Simulation summary

Task: estimate the DLPNO-CCSD(T)/CBS//B3LYP-D4 plus ωB97M-V/SMD solvation with no outer waters and a literature proton hydration energy result for the acid dissociation [Pt(NO3)(H2O)3]⁺ ⇌ [Pt(NO3)(OH)(H2O)2] + H⁺ in water (ligand, in any protonation state: nitrate) (remark: the same calculation in ωB97M-V/SMD missed its lab check; the method's mean absolute error on like measurements is 4.4 log units).
Answer: pKa at 25 °C -0.2

Q: What does CCSD(T)//ωB97X-D3(BJ) give for the gas-phase ligand exchange SiH2I2 + Ga(CH3)3 → SiHI2CH3 + GaH(CH3)2 (remark: not checked against measurements)?
A: The reaction enthalpy at 298 K is -20.1 kJ/mol.

Task: estimate the r²SCAN result for S on N's site next to a vacancy of N in theta-TaN (space group P-6m2) (in the lowest form on its migration path) (remark: a rival form or path lies close; not checked against measurements).
Answer: relaxation volume 9.4 Å³

Task: estimate the PBEsol at r2SCAN's lattice result for B on Be's site next to B on Be's site in wurtzite BeO (space group P63mc) (charge 0, C1 symmetry, local vibrational mode: the highest of 2, mainly a stretch of O-B) (remark: its lab check passed, but had no case like this).
Answer: harmonic wavenumber 1176 cm-1

Q: What does PBEsol give for a single W adatom at a close-packed step of Pd(100) (remark: the same calculation in r2SCAN+rVV10 missed its lab check on metal adatoms; the adatom is metastable, as it's lower once it enters or rearranges the surface)?
A: The adsorption energy at the step's foot, from the free atom (negative if bound) is -8.111 eV.

Q: What does r2SCAN with a full core hole give for an O atom (of a hydroxyl; neighbours Zn at 2.08 Å (which has 4 O), In at 2.17 Å (6 O), Zn at 2.21 Å (6 O); H at 0.972 Å; 0.97 Å from the defect) at interstitial H (charge +1; as a hydroxyl; nearest metals Zn at 2.5 Å, In at 2.6 Å, Zn at 2.7 Å, Ga at 2.9 Å and Zn at 2.9 Å) in amorphous In-Ga-Zn oxide (In:Ga:Zn = 2:1:1) (remark: such values missed their lab check; a learned potential made the glass; includes a lasting rearrangement of the glass)?
A: The shift of the onset of the O K-edge absorption (relative to the same atom without the defect) is 1.49 eV and the shift of the centroid of the O K-edge absorption (relative to the same atom without the defect) is 0.85 eV.

Q: What does HSE06 give for interstitial Au in ZrSiO4 (space group I41/amd) (in the lowest form on its migration path) (remark: a rival form or path lies close; not checked against measurements)?
A: The relaxation volume (charge -1, Fermi level at the valence band top) is 15.4 Å³ and the relaxation volume (charge -1, Fermi level at the conduction band bottom) is 11.0 Å³.

Task: estimate the r2SCAN+rVV10//rev-vdW-DF2 result for the reaction 8 Ti(CH3)Cl3(g) + SiCl4(g) + 4 H2(g) → TiSi(s) + 7 TiCl4(g) + 8 CH4(g) (remark: this method missed its lab check, putting depositions too far uphill).
Answer: electronic reaction energy -8.58 eV, reaction free energy with each gas at 1 bar (200 °C) -8.10 eV, reaction free energy with each gas at 1 bar (300 °C) -8.15 eV and reaction free energy with each gas at 1 bar (400 °C) -8.18 eV

Q: What does HSE06 give for a Nb dopant on a Hf site paired with an O interstitial (Nb_Hf–O_i) in monoclinic HfO2 (space group P21/c) (charge 0, spin 1/2, about C1 symmetry, nucleus: Hf with 7 O at 2.05 to 2.26 Å, 3.12 Å from the atom with the most spin) (remark: this charge is never the stable one; the isotropic part lacks core polarization)?
A: The isotropic ¹⁷⁷Hf hyperfine coupling a is -10.6 MHz and the axial ¹⁷⁷Hf hyperfine coupling b (A∥ = a + 2b) is -0.38 MHz.

Task: estimate the LAK on r2SCAN geometries result for an O atom (bonded to 2 In and 2 Zn; 3.82 Å from the defect) at an O vacancy (charge 0; the missing O was bonded to 1 In and 2 Zn; nearest metals Zn at 1.6 Å, Zn at 1.6 Å, In at 1.9 Å, Zn at 3.3 Å and Zn at 3.4 Å) in amorphous In-Zn-O with In:Zn = 1:2 (remark: such values missed their lab check; a learned potential made the glass).
Answer: quadrupole coupling C_Q of ¹⁷O 1.50 MHz

Task: estimate the PBEsol (partly with r2SCAN force constants) + T-matrix and Boltzmann transport result for La on C's site in 4H-SiC (space group P63mc) (4H polytype, hexagonal (h) C site, charge +2, 1 unpaired electron, La relaxed off the site, no free-carrier scattering, 1e20 defects/cm³, averaged over directions) (remark: the same calculation in r2SCAN missed its lab check on dopants that give free carriers; the defect's scattering is probably a little low; leaves out scattering by the defect's spin or reorientation; from a small supercell, whose images affect the defect strongly; sensitive to a small gap between the defect's levels).
Answer: reduction of the lattice thermal conductivity at 300 K 77 % and added thermal resistivity at 300 K 8.1 m K/kW

Q: What does r2SCAN molecular dynamics give for the recoil ejection of Br from the surface of initially clean Cu(110) surface with Br at a coverage of 1.4 × 10¹⁴ cm⁻² (Br recoil perpendicular to and away from the surface, outermost site, 2 Br–Cu surface bonds, cell area 0.72 nm², 0 K) (remark: not checked against measurements)?
A: The outward kinetic energy left to the Br once it has escaped (estimated after a recoil of 3.864 eV) is 0.15 eV and the outward kinetic energy left to the Br once it has escaped (estimated after a recoil of 5.115 eV) is 1.48 eV.

Task: estimate the PBEsol on rescaled r2SCAN geometries result for F trapped at a vacancy of C in trigonal CTa2 (space group P-3m1) (F coordination: 6 Ta, incl. E_f(V_C) vs. elemental C, F source: HF, H2 released) (remark: not checked against measurements).
Answer: solution energy (without zero-point energy) 4.22 eV and solution energy (with zero-point energy from r2SCAN) 4.15 eV

Task: estimate the HSE06 on r2SCAN geometries result for an extra Sb atom in OSG (SiCOH) with a CH3:Si ratio of 1:3 (in the 0 charge state, mean over the most stable site of each cell) (remark: not checked against measurements; the glass is a bond-switching model).
Answer: solution energy (against a free Sb atom) -0.30 eV

Task: estimate the HSE06 result for interstitial H near the Al2O3/InP(001) interface, the InP being In-terminated (6.1 Å into the InP from interface 2, the lower cation-terminated (001) face of InP against Al2O3, bonded to 1 P at charge +1, bonded to 1 In at charge -1) (remark: one site in one model; one charge is only metastable; this method missed its lab check).
Answer: transition level above valence band of InP (+1/0) 1.52 eV, transition level below conduction band of InP (+1/0) -0.20 eV, transition level above valence band of amorphous Al2O3 (+1/0) 2.77 eV and transition level below conduction band of amorphous Al2O3 (+1/0) 2.67 eV

Task: estimate the RPBE//rev-vdW-DF2 result for CH3CCH* + O* -> CH2CCH* + OH* on Ir (100).
Answer: activation barrier from the separately adsorbed reactants 1.23 eV